When SnGe3Se2Te2 (space group Cm) is calculated with PET-OMat-S (machine-learned potential) (remark: without LO-TO splitting), the maximum zone-center phonon frequency (no LO-TO splitting) is 174 cm⁻¹.

When the (001) surface of rock-salt TiN (space group Fm-3m) (6.4 Å film) is calculated with LDA (VWN) (remark: doubtful: it includes the strain energy of another functional's geometry), the specific surface energy is 1.77 J m-2.

We ran MACE-MPA-0 (machine-learned potential) on Hf2SiGeO8 (space group Immm) and found that its volume per atom is 10.7 Å3/atom.

When a (010) slab of SnGe2Te3 (space group Cm) (6.5-Å-thick slab) is calculated with DFT-LDA, the calculated band gap is 0.53 eV.